Simulation summary

formula	system	theory	remark	result
unmodified (1̄11) face of monoclinic-phase ZrO₂	etch step *Zr + *OH + HF(g) → *Zr-F + H2O(g) (HF turning OH into H2O; once the site has reacted with 1 HF), surface unit cell of 1.33 nm²	r2SCAN+rVV10	not checked against measurements	ΔE_r from isolated reactants to desorbed products -0.46 eV; energy of the adsorbed products relative to the separated reactants, before desorption -1.23 eV; product desorption energy 0.77 eV
decomposition of surface-bound CH to atomic C and H on the silicon-terminated (101̄2) facet of TaSi₂	-	r2SCAN+rVV10//rev-vdW-DF2	not checked against measurements; the surface itself rearranges	reaction energy for separately adsorbed reactants and products 0.86 eV
the reaction BHI2* → BI2* + H* on Cu(111)	-	RPBE//rev-vdW-DF2	not checked against measurements	reaction energy for separately adsorbed reactants and products -0.41 eV
Ge(100)-(2×1), with one Br on each dimer atom	etch step (*Ge)GeBr3 → *GeBr + GeBr2(g) (GeBr2 leaving; once the site has reacted with 2 Br2), 1.28 nm² cell	RPBE//r2SCAN+rVV10	r2SCAN+rVV10 missed its lab check on desorption; includes the strain of a crowded layer; may include the relief of strain in an etched pit; other bonds change too	reaction energy E_rxn with the separated products as the final state -2.07 eV; desorption energy of the gas-phase product -0.46 eV
decomposition of CHNH₂* into CNH₂* and H* over Si/Ti-terminated TiSi₂(131) in the C54 phase (lattice constants ordered a < b < c)	-	optB88-vdW//rev-vdW-DF2	not checked against measurements	reaction energy for separately adsorbed reactants and products 0.20 eV
a-C:H with 36 at.% H (modeled as C₉₆H₅₄)	reaction C=C + H2O → C(OH)-CH of one molecule with one C=C bond, 3 typical bonds, averaged	r2SCAN on r2SCAN+rVV10 geometries	the same calculation in r2SCAN+rVV10 missed its lab check on reaction energies; the glass is a bond-switching model	energy change on reaction, starting from the free gas and the gas-free glass (negative when favoured) 0.79 eV
H-terminated InN(0001) apart from the reaction site	reaction NH2* + H* → NH* + H2(g) (elimination from an adsorbed fragment; the group's H leaves with the other site's H) at two neighbouring top atoms (In-NH2 and In-H), fractional H surface coverage 0.75, slab supercell with 1.30 nm² surface area per side	r2SCAN+rVV10	not checked against measurements; the surface rearranged as it relaxed	ΔE to the non-interacting products (reaction energy) 1.24 eV; ΔE_r to the adsorbed product state, prior to desorption 1.14 eV; desorption energy of the gaseous product 0.10 eV
Ru(0001) bearing 8.9 terrace O per nm²	etch step *RuO2 + *O → RuO3(g) (the Ru is an adatom, and takes O from the terrace), surface unit cell of 1.01 nm²	r2SCAN+rVV10	not checked against measurements	reaction energy with the separated products as the final state 4.19 eV; reaction energy with the products still adsorbed 0.50 eV; product desorption energy 3.69 eV; energy change to the adsorbed product in its lowest-energy binding mode found -0.08 eV; E_des of the product from its lowest-energy adsorbed state found 4.27 eV
CH₃(ads) → CH₂(ads) + H(ads) on HfN(100) with mixed Hf/N termination	-	r2SCAN+rVV10//rev-vdW-DF2	not checked against measurements; the program warned about an electronic state	reaction energy for separately adsorbed reactants and products 0.50 eV
β-Si3N4(0001) with 6.0 OH and 6.0 NH per nm²	reaction Ru(chd)(CO)3 → Ru(chd)(CO)2* + CO (Ru(chd)(CO)3 = tricarbonyl(1,3-cyclohexadiene)ruthenium), 1.50 nm² cell	rev-vdW-DF2//r2SCAN+rVV10	not checked against measurements; the slab has a lower form	reaction energy before product desorption, relative to the separated reactants 0.90 eV; overall energy change of reaction from isolated reactants to isolated products 1.01 eV; desorption energy of the gaseous by-product 0.12 eV
OH* + * → H* + O* on Al-terminated Al₃Ti(110), with * a surface site	-	RPBE//rev-vdW-DF2	not checked against measurements	reaction energy for separately adsorbed reactants and products -0.43 eV
reaction Al(acac)(CH3)2* → Al(acac)(CH3)* + CH3* on Al-terminated RuAl(100)	acac: acetylacetonate	optB88-vdW//rev-vdW-DF2	this method puts whole depositions too far uphill	reaction energy for separately adsorbed reactants and products 0.01 eV